Computed values

We ran r²SCAN+U on strontium lanthanum chromium oxide (SrLaCrO4) (No. 107) and found that its energy of formation is -3.18 eV/atom. We ran r²SCAN+rVV10 on HgCd2Te2Se (No. 36) and found that its energy of formation is -0.43 eV/atom. We ran r²SCAN on magnesium beryllium selenide (MgBeSe2) (No. 122) and found that its energy of formation is -1.16 eV/atom. When Sr2TaO3N (No. 63) is calculated with r²SCAN, the energy of formation is -2.79 eV/atom.